compound, symmetry, system, method, remark, result
gaseous Rh(C2H5)(PF3)2, -, -, ωB97X-D3(BJ), -, dipole moment 3.34 D
gas-phase dissociative electron attachment e⁻ + InH2(NHtBu) → InH2⁻ + NHtBu, -, -, ωB97M-V//ωB97X-D3(BJ), not checked against measurements, thermochemical threshold energy at 0 K 1.68 eV
gaseous GaH(NMe2)2, -, name: bis(dimethylamido)hydridogallium, binary-encounter-Bethe (BEB) theory on Hartree-Fock orbitals with an ωB97M-V threshold, not checked against measurements, total electron-impact ionization cross section at 8 eV 0.0405 Å²; total electron-impact ionization cross section at 10 eV 0.481 Å²; total electron-impact ionization cross section at 12 eV 1.12 Å²; total electron-impact ionization cross section at 15 eV 2.64 Å²; total electron-impact ionization cross section at 20 eV 6.49 Å²; total electron-impact ionization cross section at 30 eV 12.4 Å²
amorphous InGaZnO4, -, "O atom (neighbours Zn at 1.89 Å (which has 4 O), Ga at 1.97 Å (4 O), In at 2.37 Å (6 O), In at 2.37 Å (6 O); 1.89 Å from the defect) at an O vacancy (charge 0; the missing O was bonded to 1 In and 2 Ga; nearest metals Ga at 1.6 Å, Ga at 1.8 Å, In at 2.3 Å, Zn at 2.9 Å and Zn at 3.0 Å)", HSE06 on r2SCAN geometries, such values missed their lab check; a learned potential made the glass, quadrupole coupling C_Q of ¹⁷O -2.35 MHz; field-gradient asymmetry η 0.70
hexagonal ruthenium, P6_3/mmc, F in an interstitial position (F_i), PBEsol + defect scattering theory, -, residual resistivity in the dilute limit (averaged over directions) 8.12 μΩ cm per at.%
zircon-type ZrSiO4, -, "N replacing O (NO), charge 0, spin 1/2, about Cs symmetry, nucleus: N with 1 Si at 1.71 Å and 2 Zr at 2.19 to 2.28 Å, part of the defect and with the most spin", r2SCAN on HSE06 geometries, in a test radical the isotropic part was over 25% off the all-electron value, isotropic ¹⁴N hyperfine coupling a 46.2 MHz; axial ¹⁴N hyperfine coupling b (A∥ = a + 2b) 38.2 MHz
CH3N(CH)N(a) → CH3NN(a) + CH(a) on the platinum (111) surface, -, -, r2SCAN+rVV10//rev-vdW-DF2, the same calculation in rev-vdW-DF2 missed its lab check, activation barrier from the adsorbed reactant 0.80 eV
diamond cubic silicon, Fd-3m, "substitutional Fe atom (FeSi), charge +1, spin 3/2, about Cs symmetry, nucleus: Si with 3 Si at 2.35 Å and 1 Fe at 2.43 Å, 2.43 Å from the atom with the most spin", r2SCAN on HSE06 geometries, "not fully relaxed; another electronic state than HSE06's; may be spin-contaminated; sensitive to the k-mesh; rough, as it's sensitive to the k-mesh; the isotropic part lacks core polarization", isotropic ²⁹Si hyperfine coupling a 9.56 MHz; axial ²⁹Si hyperfine coupling b (A∥ = a + 2b) 1.88 MHz
wurtzite GaN with Be on 18.8% of the cation sites and compensating vacancies on 6.25% of the N sites, -, "stress-free, one quasi-random Ga39Be9N45 cell, single domain", DFT-LDA, not checked against measurements, elastic constant C11 316 GPa; elastic constant C12 123 GPa; elastic constant C13 94 GPa; elastic constant C33 354 GPa; elastic constant C44 82 GPa
zircon-type hafnium silicate, -, "H–N complex (H_i–N_O), charge +1, spin 1/2, about C1 symmetry, nucleus: Si with 3 O at 1.60 to 1.61 Å and 1 N at 1.75 Å, 1.75 Å from the atom with the most spin", r2SCAN on HSE06 geometries, this charge is never the stable one; the isotropic part lacks core polarization, isotropic ²⁹Si hyperfine coupling a 28.9 MHz; axial ²⁹Si hyperfine coupling b (A∥ = a + 2b) -0.23 MHz
second transition state in the aqueous cleavage of the Ge-S bond of Ge(OH)3-SGeH3 (a cluster model of sulfur-passivated germanium) by HF with H3O⁺, -, "3 further explicit waters, etchant at 1 mol/L, its parts already together, associative path; at this point: H transfer", B3LYP-D4/C-PCM, -, Ge-S distance (bond to the leaving group) 2.428 Å; magnitude of the imaginary frequency 535 cm-1
m-HfO2(-111) fluorinated to 18.3 F per nm², -, "ligand transfer F* + AlCl(CH3)2 → Cl* + AlF(CH3)2, which hands Cl to a top Hf atom (originally bonded to 5 F and 3 O; already with 2 Cl in place of as many F; already 2.8 Å from its original site), 1.31 nm² slab cell", HSE06-D3(BJ)//r2SCAN+rVV10, "not checked against measurements; the starting surface has a lower form; the surface is metastable, as it has a lower form", "adsorption energy before reaction (negative if bound) -1.39 eV; reaction energy (from the separated reactants to the separated products) -0.11 eV; reaction energy (from the separated reactants to the adsorbed products, before desorption) -1.71 eV; desorption energy of the gaseous product 1.60 eV"